[r²SCAN] NbSn2 in I4/mmm: a-axis length = 3.657 Å, lattice parameter c = 9.305 Å, crystallographic density D_x = 8.814 g cm⁻³, average nearest-neighbor distance ⟨d_NN⟩ = 2.984 Å, smallest interatomic separation = 2.984 Å [expt.: NbSn2 (Fddd): density = 8.08 g/cm³]
[r²SCAN] tetragonal CuPt in #141: a-axis length = 3.771 Å, lattice parameter c = 7.644 Å, crystallographic density D_x = 15.80 g cm⁻³, average nearest-neighbor distance ⟨d_NN⟩ = 2.666 Å, smallest interatomic separation = 2.666 Å [expt.: CuPt (hongshiite, R-3m): density = 15.75 g/cm³]
[r²SCAN] monoclinic ordered W1.5Mo0.5C in #10: a-axis length = 7.041 Å, cell parameter along the b axis = 3.017 Å, lattice parameter c = 7.064 Å
[r²SCAN] orthorhombic AsIn5P2Sb2 in #22, Fe substitutional on In (next to 4 Sb), substituted fraction x = 1/15: a-axis length = 6.111 Å, cell parameter along the b axis = 6.110 Å, lattice parameter c = 31.36 Å, mean dopant-site bond length (CN = 4) = 2.580 Å, relative change in mean atomic volume = -1.955 %
[r²SCAN] rhombohedral NaS2Sc in #166, Br substitutional on S, substituted fraction x = 1/14: a-axis length = 3.770 Å, lattice parameter c = 19.76 Å, mean dopant-site bond length (CN = 6) = 2.889 Å, relative change in mean atomic volume = 0.904 %
[r²SCAN] LaRuSbO6 in P312, Fe substituting for Ru, 1 in 6: a-axis length = 5.264 Å, lattice parameter c = 5.188 Å, mean dopant-site bond length (CN = 6) = 2.034 Å, relative change in mean atomic volume = -0.223 %
[r²SCAN] monoclinic NbO8TaTi2 in #8, Cl substitutional on O (site 1 of 8), substituted fraction x = 1/32: a-axis length = 12.28 Å, cell parameter along the b axis = 3.910 Å, lattice parameter c = 6.603 Å, relative change in mean atomic volume = -0.250 %
[r²SCAN] Au2Ag7 in P-31m, Pt substituting for Ag (next to 10 Ag and 2 Au), 1 in 21: a-axis length = 5.019 Å, lattice parameter c = 7.091 Å, mean dopant-site bond length (CN = 12) = 2.882 Å, relative change in mean atomic volume = -0.619 %
[r²SCAN] tetragonal Al3CuNi2 in #123, Mn substitutional on Cu, substituted fraction x = 1/4: a-axis length = 2.891 Å, lattice parameter c = 8.741 Å, mean dopant-site bond length (CN = 14) = 2.713 Å, relative change in mean atomic volume = 0.656 %
[HSE] tetragonal O4PtSn in #109, N substitutional on O (next to 1 Pt and 2 Sn), substituted fraction x = 1/16: a-axis length = 6.571 Å, lattice parameter c = 6.358 Å, mean dopant-site bond length (CN = 3) = 2.039 Å, relative change in mean atomic volume = 0.763 %
[GGA-PBEsol] tetragonal CCoGd in #131, Y substitutional on Gd, doped with 25% yttrium: a-axis length = 3.583 Å, lattice parameter c = 6.944 Å, mean dopant-site bond length (CN = 4) = 2.483 Å, relative change in mean atomic volume = -0.478 %
[GGA-PBEsol] cubic silver tetracyanoborate in #215, Cu substitutional on Ag, substituted fraction x = 1/4: a-axis length = 5.605 Å, mean dopant-site bond length (CN = 4) = 1.916 Å, relative change in mean atomic volume = -4.399 %
[rVV10] monoclinic AsP in #11: a-axis length = 4.443 Å, cell parameter along the b axis = 3.490 Å, lattice parameter c = 6.094 Å
[HSE] Al2B3N5 in I-4m2, In substituting for B (site 2 of 2), 6.67% In: a-axis length = 2.774 Å, lattice parameter c = 20.27 Å, mean dopant-site bond length (CN = 4) = 2.038 Å, relative change in mean atomic volume = 4.116 %
[r²SCAN] rhombohedral Mo4Nb2W in #160, Ta substitutional on Nb (site 1 of 2), substituted fraction x = 1/8: a-axis length = 4.511 Å, lattice parameter c = 19.37 Å, mean dopant-site bond length (CN = 14) = 2.947 Å, relative change in mean atomic volume = -0.011 %
[r²SCAN] tetragonal Cu2GeMnS4 in #121: a-axis length = 5.390 Å, lattice parameter c = 10.46 Å